Calculations on one H2O molecule on free-standing monolayer h-BN with a triangular nine-atom hole (six B and three N) whose 9 rim atoms each carry one H (in its physisorption well on the way out) with r2SCAN+rVV10 yield an out-of-plane distance of the mass center from the middle plane of the sheet of 2.10 Å, an in-plane separation between the molecular center of mass (COM) and the center of the defect of 1.37 Å, an angle between the line from the molecule's O to the mean of its H and the normal that points away from the sheet of 53 degrees, a molecular Bader charge of -0.01 e, a minimum distance between H of the molecule and N of the sheet of 2.17 Å and a minimum distance between O of the molecule and H of the sheet of 2.25 Å.
Calculations on one H2O molecule on free-standing graphene with a six-atom hole (one ring) whose 6 rim atoms each carry one H (in its physisorption well) with r2SCAN+rVV10 yield an out-of-plane distance of the mass center from the middle plane of the sheet of 1.83 Å, an in-plane separation between the molecular center of mass (COM) and the center of the defect of 0.11 Å, an angle between the line from the molecule's O to the mean of its H and the normal that points away from the sheet of 29 degrees, a molecular Bader charge of 0.01 e, a minimum distance between O of the molecule and H of the sheet of 2.48 Å and a longest O-H bond length in the molecule of 0.966 Å.